Calculated properties

Compound & Case & Theory & Remark & Result \\
\hline
a free-standing (100) film of 6 cation layers cut from polar orthorhombic (Pca21) HfO2 & polar axis c, with 1 × (O replaced by 2 Cl) on each face per 25 Å² cell & r2SCAN+rVV10 & not checked against measurements & layer-averaged bond length for cation layer 1 (layer 1 outermost, both faces averaged) 2.144 angstrom; layer-averaged bond length for cation layer 2 (layer 1 outermost, both faces averaged) 2.135 angstrom; layer-averaged bond length for cation layer 3 (layer 1 outermost, both faces averaged) 2.132 angstrom \\
a free-standing (-101) film of 6 cation layers cut from monoclinic (P21/c) ZrO2 & bare & r2SCAN+rVV10 & not checked against measurements & layer-averaged bond length for cation layer 1 (layer 1 outermost, both faces averaged) 2.044 angstrom; layer-averaged bond length for cation layer 2 (layer 1 outermost, both faces averaged) 2.138 angstrom; layer-averaged bond length for cation layer 3 (layer 1 outermost, both faces averaged) 2.163 angstrom \\
slab model of the orthorhombic Pca21 Hf$_{0.5}$Zr$_{0.5}$O$_{2}$ (011) surface (free-standing, 8 cation layers) & alternating hafnium and zirconium planes, polar c axis, oxygen replaced with chlorine in a 1:2 ratio, 1 O replaced for every 37 Å² of each face, faces designated by the polarization as cut & r2SCAN+rVV10 & not checked against measurements; the film left that phase as it relaxed, and what it became depends on the search & mean cation–anion bond length in cation layer 1 (numbered from the positively polarized face) 2.153 angstrom; mean cation–anion bond length in cation layer 2 (numbered from the positively polarized face) 2.174 angstrom; mean cation–anion bond length in cation layer 3 (numbered from the positively polarized face) 2.139 angstrom; mean cation–anion bond length in cation layer 4 (numbered from the positively polarized face) 2.144 angstrom; mean cation–anion bond length in cation layer 5 (numbered from the positively polarized face) 2.139 angstrom; mean cation–anion bond length in cation layer 6 (numbered from the positively polarized face) 2.145 angstrom \\